Q: What does r2SCAN+rVV10 on rescaled r2SCAN geometries give for interstitial C (C_i) diffusion in V2N (divanadium nitride) (space group P-31m) (via a kick-out step in which C replaces a lattice N atom) (remark: not checked against measurements; the lowest interstitial has a host atom off its site, which may take a high barrier to reach; in the undisturbed crystal it would dissolve less, bind to vacancies more strongly and perhaps move faster)?
A: The diffusion barrier along [001] without ZPE correction is 2.62 eV and the diffusion barrier along [001] with r2SCAN zero-point correction is 2.61 eV.